Calculated properties

1. Mg6Te5Se [P31m]: PBEsol density 3.724 g/cm³, mean distance to the nearest neighbour 2.699 Å, lattice constant a 7.800 Å, lattice constant c 7.303 Å, mean distance from Te to its 4 nearest neighbours 2.786 Å, mean distance from Se to its 4 nearest neighbours 2.591 Å